First-principles data

Compound & Space group & Functional & abs. cross section per particle volume (small sphere in water, 400–700 nm) [μm²/μm³] & abs. cross section per particle volume (small sphere in water, 700–1350 nm) [μm²/μm³] \\
\hline
Y2NiPtSi4 & Amm2 & r2SCAN & 16 & 7.0 \\
La2SbSe5 & #55 & r²SCAN+rVV10 & 8.9 & 3.1 \\
Y3Sc4Pd4 & #71 & r2SCAN & 23 & 6.1 \\
Heusler LuCu2In & Fm-3m & r2SCAN & 17 & 6.1 \\